| Compound | Symmetry | Case | Theory | Remark | Result |
|---|---|---|---|---|---|
| Ge(111), with one Cl on each top Ge atom, after adsorbing 4.8 Cl per nm² | - | reaction 1/2 Cl2(g) → Cl(surface), 1.25 nm² cell | RPBE//r²SCAN+rVV10 | r2SCAN+rVV10 missed its lab check on metals; a rebuilt layer, which a real surface needn't reach | avg. reaction energy, zero to current coverage -0.85 eV; mean energy change of the reaction on going from 3.2 nm⁻² to this coverage -1.40 eV |
| cubic trimolybdenum silicide | Pm-3n, #223 | Nb atom occupying a Si lattice site, rich limits set by the pure elements or spontaneous vacancies, ignoring other compounds | r²SCAN | not checked against measurements | dissolution energy of Nb from bulk Nb (Mo-rich) 0.95 eV; dissolution energy of Nb from bulk Nb (Si-rich) 2.28 eV |
| a free-standing (001) film of 2 cation layers cut from tetragonal (P42/nmc) HfO2 | - | indexed on a 3.6 × 3.6 × 5.2 Å cell, with 2 H2O taken up on each face per 25 Å² cell | one-shot HSE06 on r²SCAN+rVV10 orbitals and geometries | not checked against measurements; it may have no barrier to the lower form; sensitive to the arrangement of H; only metastable; the k-mesh can miss a band edge | depth of the valence band maximum below the higher of the two surface vacuum levels 6.39 eV; ionisation potential referenced to the lower of the two faces' vacuum levels 5.90 eV; electron affinity (EA) at the higher-vacuum-level face 1.07 eV; EA (lower-vacuum-level face) 0.58 eV |
| reconstructed β-Si₃N₄(0001) without any termination | - | one impact of a neutral 75 eV Ar atom, incident along the normal, aimed at a point 0.1 Å from the highest Si atom, on a line that passes 0.10 Å from Si 0.6 Å below the top and 1.66 Å from N at the top, slab at 0 K, at the moment of the greatest force on the projectile | r²SCAN molecular dynamics | the slab is thin for this impact; one trajectory, not a mean | projectile depth below the topmost host atom (negative if above) -0.47 Å |
| amorphous In-Zn oxide (In:Zn = 2:1) | - | Zn atom (bonded to 4 O; 2.43 Å from the defect) at interstitial H (charge +1; as a hydroxyl; nearest metals Zn at 2.4 Å, In at 2.6 Å, In at 2.7 Å, In at 2.7 Å and Zn at 3.0 Å) | r²SCAN | not checked against measurements; a learned potential made the glass; includes a lasting rearrangement of the glass; without the cell's charged background, about 0.2 eV higher per unit of positive charge; with the core hole its sign may differ | Zn 1s XPS binding energy shift (initial-state approximation) referenced to the mean of all Zn sites in the defect-free film -0.19 eV; Zn 1s binding energy shift in the initial-state approximation, relative to the same atom without the defect 0.07 eV |
| cubic diamond (carbon) | - | N at a substitutional site paired with a monovacancy, charge 0, spin 1/2, about Cs symmetry, nucleus: C with 4 C at 1.53 to 1.55 Å, 4.41 Å from the atom with the most spin | r²SCAN on HSE06 geometries | may be spin-contaminated; in a test radical the isotropic part was over 25% off the all-electron value | A_iso(¹³C) -29.8 MHz; axial component b of the carbon-13 hyperfine tensor (A∥ = a + 2b) -4.32 MHz |
| nickel at a Σ = 7 (111) twist boundary in an fcc copper bicrystal | - | substituting on the most compressed Cu site, one solute atom per 1.16 nm² | r²SCAN | this method missed its lab check | solute segregation energy, referenced to a substitutional site in bulk Cu (negative values favour segregation) 0.02 eV |
| Co diffusion along the Σ7 (21-30)[0001] symmetric tilt grain boundary in hcp Ru | - | - | r²SCAN | this method missed its lab check; may depend on the cell's width | cobalt interstitial or interstitialcy migration barrier in the [0001] direction 1.45 eV; cobalt interstitial or interstitialcy migration barrier in the [4-510] direction 3.53 eV |
| (CH₃)₃CNH₂* → (CH₃)₃CNH* + H* on Mo(110) already carrying 3.6 × 10¹⁴ N(CH₃)₂/cm² | - | 1.12 nm² cell | harmonic transition-state theory on RPBE//rev-vdW-DF2 | the layer rearranges into a higher form than its reference, and a lower one may exist; may be too fast, as any rise to the separated fragments isn't counted | log10 of the reactive sticking coefficient at 300 °C, neglecting site blocking by the layer -26.9 |
| ordered Hf₀.₅Zr₀.₅O₂ | Pc, #7 | Sc atom occupying a Hf lattice site paired with an interstitial H atom, polar orthorhombic phase, Hf and Zr in alternate (001) planes, charge -1, spin 1/2, about C1 symmetry, nucleus: O with 1 H at 1.00 Å, 1 Sc at 2.16 Å, 1 Zr at 2.24 Å and 1 Hf at 2.28 Å, 3.42 Å from the atom with the most spin | r²SCAN on HSE06 geometries | this charge is never the stable one | nuclear quadrupole coupling constant of ¹⁷O -6.34 MHz; Voronoi atomic spin population ρ 0.063 electrons |
| H at an O vacancy near the interface of SiO₂ with Si-strained Si₀.₇₅Ge₀.₂₅(001) | - | 0.4 Å into the amorphous SiO2 from interface 1 | HSE | one site in one model; one charge is only metastable; its rebonding leaves an atom further out short of a bond; its depth differs with its charge; this method missed its lab check | E(0/-1) − E_V, with E_V of Si₀.₇₅Ge₀.₂₅ 0.94 eV |
| reaction Ir(CH2CHCHCH2)(Cp)* + O* → Ir(CH2CHCCH2)(Cp)* + OH* on Ir(111) precovered with 7.4 O per nm² | - | 1.61 nm² cell | r²SCAN+rVV10//rev-vdW-DF2 | the same calculation in rev-vdW-DF2 missed its lab check on clean surfaces' barriers; the barrier may be too high, as the path starts above the reactants' lowest state; a lower path, on which other bonds change too, may exist; the clean surface's cell may differ in width; the clean surface's value is doubtful | transition-state energy relative to that on the clean surface, both referenced to the gas phase 1.68 eV |